Computed values

r²SCAN run on interstitial N at the coincidence interface of tetragonal MoSi2(110) with TiN(001), one solute atom per 1.06 nm², matched at 6:12 surface cells, rotated by 1.7°, TiN strained by 2.7% and -3.8% (remark: not checked against measurements; an idealized interface, with no sites tried inside the TiN) finished: E_seg^FS, interstitial solute from bulk MoSi2 to the TiN fracture surface (negative = bound) = -1.97 eV